Q: What does ωB97X-D3(BJ) give for the reactant complex of the gas-phase oxidative addition NbHCp2 + N2H4 → NbH(NH2)2Cp2 (triplet spin state)?
A: The relative entropy at 298 K and 1 bar (vs. separated reactants) is -130.9 J/(mol K), the net charge of the first reactant fragment from Hirshfeld population analysis is 0.04 e and the net spin population on the first reactant fragment is 1.96.

Q: What does ωB97X-D3(BJ) give for the reactant complex of the gas-phase protolysis NbI5 + CH3CH(CH3)OH → Nb(CH3CH(CH3)O)I4 + HI (singlet)?
A: The relative entropy at 298 K and 1 bar (vs. separated reactants) is -171.9 J/(mol K) and the net charge of the first reactant fragment from Hirshfeld population analysis is -0.16 e.

Task: estimate the ωB97X-D3(BJ) result for the precursor complex for the gas-phase RuF5 + SiF2 → Ru(SiF3)F4 insertion (quartet spin state).
Answer: relative entropy at 298 K and 1 bar (vs. separated reactants) -139.4 J/(mol K), net charge of the first reactant fragment from Hirshfeld population analysis -0.26 e and net spin population on the first reactant fragment 2.07

Task: estimate the ωB97X-D3(BJ) result for the reactant-side complex (gas-phase ligand exchange, NiCl2 + Zn(C2H5)2 → Ni(C2H5)Cl + Zn(C2H5)Cl) (triplet spin state).
Answer: relative entropy at 298 K and 1 bar (vs. separated reactants) -132.9 J/(mol K), bond length d_Cl–Zn of the additional bond between the two reacting species 2.41 Å, Mayer bond order of the extra chlorine–zinc bond connecting the two reactant fragments 0.45, net charge of the first reactant fragment from Hirshfeld population analysis -0.30 e and net spin population on the first reactant fragment 1.03

Task: estimate the ωB97X-D3(BJ) result for an intermediate in the gas-phase ligand metathesis PtCl2(CO)2 + GeH4 → PtHCl(CO)2 + GeH3Cl (S = 0, its only reacting bonds being the original Pt–Cl and the newly formed Pt–H).
Answer: relative entropy at 298 K and 1 bar (vs. separated reactants) -126.9 J/(mol K), bond length d_Pt–Ge of the additional bond between the two reacting species 2.43 Å, Mayer bond order of the extra platinum–germanium bond connecting the two reactant fragments 0.70, bond length d_Cl–H of the additional bond between the two reacting species 3.96 Å, Mayer bond order of the extra chlorine–hydrogen bond connecting the two reactant fragments 0.14 and net charge of the first reactant fragment from Hirshfeld population analysis -0.02 e

Q: What does ωB97X-D3(BJ) give for the post-reactive complex for Rh(CH3)F5 + Al(CH3)3 → Rh(CH3)2F4 + Al(CH3)2F (ligand exchange, gas phase) (quartet spin state) (remark: a species has a lower, rearranged form; a species is a high-lying quartet, not what would really form)?
A: The relative entropy at 298 K and 1 bar (vs. separated reactants) is -138.0 J/(mol K).

Task: estimate the ωB97X-D3(BJ) result for the reactant complex of the gas-phase reaction Ru(C2H5)Cp(CO)2 + Si(NH2)(OSiH3)3 → Ru(NHSi(OSiH3)3)Cp(CO)2 + C2H6 (singlet; second reactant: a molecular model of an amino group on oxide; surface modeled: silicon oxynitride).
Answer: relative entropy at 298 K and 1 bar (vs. separated reactants) -200.5 J/(mol K) and net charge of the first reactant fragment from Hirshfeld population analysis 0.03 e

Q: What does ωB97X-D3(BJ) give for the reactant complex of the gas-phase insertion TaH3Cp2 + SiHCl → TaH2(SiH2Cl)Cp2 (multiplicity = 1)?
A: The relative entropy at 298 K and 1 bar (vs. separated reactants) is -167.1 J/(mol K) and the net charge of the first reactant fragment from Hirshfeld population analysis is 0.30 e.

Task: estimate the ωB97X-D3(BJ) result for the product complex of the gas-phase ligand exchange Rh(acac)(cod) + AlCl3 → Rh(cod)Cl + Al(acac)Cl2 (singlet; acac: acetylacetonate, cod: 1,5-cyclooctadiene).
Answer: relative entropy at 298 K and 1 bar (vs. separated reactants) -175.8 J/(mol K), bond length d_Rh–Cl of the additional bond between the two reacting species 2.41 Å, Mayer bond order of the extra rhodium–chlorine bond connecting the two reactant fragments 0.50 and net charge of the first reactant fragment from Hirshfeld population analysis 0.22 e

Q: What does ωB97X-D3(BJ) give for the product complex of the gas-phase ligand exchange BBr3 + AlI3 → BBr2I + AlBrI2 (singlet)?
A: The relative entropy at 298 K and 1 bar (vs. separated reactants) is -155.2 J/(mol K) and the net charge of the first reactant fragment from Hirshfeld population analysis is -0.08 e.

Task: estimate the ωB97X-D3(BJ) result for an intermediate in the gas-phase oxidative addition of PH3 to W(CO)5 to give WH(PH2)(CO)5 (singlet state, after bond formation but before bond cleavage).
Answer: relative entropy at 298 K and 1 bar (vs. separated reactants) -131.2 J/(mol K) and net charge of the first reactant fragment from Hirshfeld population analysis -0.08 e

Task: estimate the ωB97X-D3(BJ) result for an intermediate in the gas-phase ligand metathesis MoH(O)2Br + AlH3 → MoH2(O)2 + AlH2Br (S = 0, its only reacting bonds being the original Mo–Br and the newly formed Mo–H).
Answer: relative entropy at 298 K and 1 bar (vs. separated reactants) -129.5 J/(mol K), bond length d_O–Al of the additional bond between the two reacting species 1.71 Å, Mayer bond order of the extra oxygen–aluminum bond connecting the two reactant fragments 1.01 and net charge of the first reactant fragment from Hirshfeld population analysis -0.25 e

Task: estimate the ωB97X-D3(BJ) result for an intermediate in the gas-phase ligand metathesis RuOF4 + AlI3 → RuOF3I + AlFI2 (singlet state, after bond formation but before bond cleavage).
Answer: relative entropy at 298 K and 1 bar (vs. separated reactants) -161.0 J/(mol K) and net charge of the first reactant fragment from Hirshfeld population analysis -0.15 e

Q: What does ωB97X-D3(BJ) (ωB97X-V for some structures) give for the reactant-side complex (gas-phase ligand exchange, WO(CH3)Cl3 + Al(CH3)3 → WO(CH3)2Cl2 + Al(CH3)2Cl) (multiplicity = 1)?
A: The relative entropy at 298 K and 1 bar (vs. separated reactants) is -157.4 J/(mol K).

Task: estimate the ωB97X-D3(BJ) (ωB97X-V for some structures) result for the reactant complex of the gas-phase oxidative addition Ru(cymene) + CH3OH → RuH(cymene)(CH3O) (triplet; cymene: p-cymene).
Answer: relative entropy at 298 K and 1 bar (vs. separated reactants) -157.7 J/(mol K)

Q: What does ωB97X-D3(BJ) give for the precursor complex for the gas-phase SiH2Cl2 + GeH2 → GeH2ClSiH2Cl insertion (multiplicity = 1)?
A: The relative entropy at 298 K and 1 bar (vs. separated reactants) is -135.4 J/(mol K) and the net charge of the first reactant fragment from Hirshfeld population analysis is 0.12 e.

Q: What does ωB97X-D3(BJ) give for the reactant complex (RC) of the protolysis Ta(CH3)3Cl2(g) + PH3(g) → Ta(CH3)2(PH2)Cl2(g) + CH4(g) (multiplicity = 1)?
A: The relative entropy at 298 K and 1 bar (vs. separated reactants) is -158.1 J/(mol K) and the net charge of the first reactant fragment from Hirshfeld population analysis is -0.23 e.

Q: What does ωB97X-D3(BJ) give for the product complex of the gas-phase reaction HfCp2Cl2 + Si(OSiH3)3 → HfCp2Cl + SiCl(OSiH3)3 (doublet; second reactant: a molecular model of an E′ centre, which is a threefold Si with an unpaired electron; surface modeled: silica)?
A: The relative entropy at 298 K and 1 bar (vs. separated reactants) is -226.3 J/(mol K), the net charge of the first reactant fragment from Hirshfeld population analysis is -0.04 e and the net spin population on the first reactant fragment is 0.98.

Q: What does ωB97X-D3(BJ) give for an intermediate of the gas-phase abstraction RhCl3 + GeH3 → RhCl2 + GeH3Cl (2S+1 = 2, both reacting bonds (old and new) present) (remark: a ground state's spin is unsure)?
A: The relative entropy at 298 K and 1 bar (vs. separated reactants) is -146.4 J/(mol K).

Task: estimate the ωB97X-D3(BJ) result for the product complex of the gas-phase ligand exchange Pt(MeCp)(CH3)3 + SiCl4 → Pt(MeCp)(CH3)2Cl + SiCl3CH3 (singlet).
Answer: relative entropy at 298 K and 1 bar (vs. separated reactants) -159.4 J/(mol K) and net charge of the first reactant fragment from Hirshfeld population analysis 0.26 e

Q: What does ωB97X-D3(BJ) give for an intermediate species formed as Rh(CH2CHCH2)(CO)2 and PH3 undergo gas-phase protonolysis to Rh(PH2)(CO)2 and CH3CHCH2 (S = 0, its only reacting bonds being the original Rh–C and the newly formed Rh–P)?
A: The relative entropy at 298 K and 1 bar (vs. separated reactants) is -150.0 J/(mol K), the bond length d_Rh–H of the additional bond between the two reacting species is 1.56 Å, the Mayer bond order of the extra rhodium–hydrogen bond connecting the two reactant fragments is 0.81 and the net charge of the first reactant fragment from Hirshfeld population analysis is 0.26 e.

Q: What does ωB97X-D3(BJ) give for the reactant complex of the gas-phase oxidative addition Ru(Me-amd)2(CO) + N2H4 → Ru(Me-amd)2(NH2)2(CO) (singlet; Me-amd: N,N'-dimethylacetamidinate)?
A: The relative entropy at 298 K and 1 bar (vs. separated reactants) is -182.7 J/(mol K) and the net charge of the first reactant fragment from Hirshfeld population analysis is -0.17 e.

Task: estimate the ωB97X-D3(BJ) result for the reactant complex (RC) of the protolysis Rh(NH2)Cl2(g) + NH3(g) → Rh(NH2)2Cl(g) + HCl(g) (triplet spin state).
Answer: relative entropy at 298 K and 1 bar (vs. separated reactants) -146.2 J/(mol K), net charge of the first reactant fragment from Hirshfeld population analysis -0.24 e and net spin population on the first reactant fragment 1.99

Task: estimate the ωB97X-D3(BJ) result for the reactant-side complex (gas-phase ligand exchange, RhH2Cl + BH3 → RhH3 + BH2Cl) (multiplicity = 1).
Answer: relative entropy at 298 K and 1 bar (vs. separated reactants) -140.1 J/(mol K), bond length d_Rh–B of the additional bond between the two reacting species 2.04 Å, Mayer bond order of the extra rhodium–boron bond connecting the two reactant fragments 0.68, bond length d_H–B of the additional bond between the two reacting species 1.64 Å, Mayer bond order of the extra hydrogen–boron bond connecting the two reactant fragments 0.27 and net charge of the first reactant fragment from Hirshfeld population analysis 0.10 e